DFT results

Crystal & Space group & System & Method & Result \\
\hline
CsAcF4 (cesium actinium fluoride) & No. 123 & - & DFT (r2SCAN) & lowest optical-branch frequency at the BZ center (negative for an imaginary mode) 63.29 cm⁻¹; average electronic part of the relative permittivity 2.268; orientationally averaged refractive index in the long-wavelength limit 1.506; optical birefringence (extraordinary minus ordinary) -0.011 \\
MgAs2O6 & P-31m & -1.6% uniaxial strain along [11-20] & SevenNet-l3i5 (machine-learned potential) & lowest optical-branch frequency at the BZ center (negative for an imaginary mode) 168.9 cm⁻¹ \\
intermetallic CaNi3Al2 & No. 191 & P = 2 GPa & DFT-LDA & lowest optical-branch frequency at the BZ center (negative for an imaginary mode) -33.40 cm⁻¹ \\
Mg2AgGaSe4 (magnesium silver gallium selenide) & No. 121 & - & SevenNet-0+D3(BJ) (machine-learned potential) & lowest optical-branch frequency at the BZ center (negative for an imaginary mode) 37.56 cm⁻¹ \\
Ca3PBr3 & Pm-3m & -1% uniaxial strain along [001] & DFT (r2SCAN) & lowest optical-branch frequency at the BZ center (negative for an imaginary mode) 42.83 cm⁻¹; average electronic part of the relative permittivity 4.476; orientationally averaged refractive index in the long-wavelength limit 2.116 \\
intermetallic Ti4Ir & No. 87 & - & MACE-MPA-0 (machine-learned potential) & lowest optical-branch frequency at the BZ center (negative for an imaginary mode) 119.6 cm⁻¹ \\
Lu2HfO5 (lutetium hafnium oxide) & No. 15 & - & DFT (r2SCAN) & lowest optical-branch frequency at the BZ center (negative for an imaginary mode) 83.34 cm⁻¹; average electronic part of the relative permittivity 3.982; orientationally averaged refractive index in the long-wavelength limit 1.996 \\
intermetallic Co2Ni3Ag & No. 123 & +1.5% (001) biaxial strain & EAM (force field) & lowest optical-branch frequency at the BZ center (negative for an imaginary mode) 75.45 cm⁻¹ \\
intermetallic Pd3Au & No. 139 & -2.25% (100) biaxial strain & hybrid DFT (HSE06) & lowest optical-branch frequency at the BZ center (negative for an imaginary mode) 115.4 cm⁻¹ \\
Ba2N2Br & No. 15 & -1.6% [100] uniaxial strain & PET-MAD-S 1.6 (machine-learned potential) & lowest optical-branch frequency at the BZ center (negative for an imaginary mode) 65.73 cm⁻¹ \\
ordered Nb2In0.5Ga0.5 & No. 12 & - & MACE-MPA-0 (machine-learned potential) & lowest optical-branch frequency at the BZ center (negative for an imaginary mode) 88.49 cm⁻¹ \\
In6WO12 (indium tungsten oxide) & No. 148 & - & DFT (PBEsol) & lowest optical-branch frequency at the BZ center (negative for an imaginary mode) 87.82 cm⁻¹; average electronic part of the relative permittivity 5.461; orientationally averaged refractive index in the long-wavelength limit 2.337; optical birefringence (extraordinary minus ordinary) -0.072 \\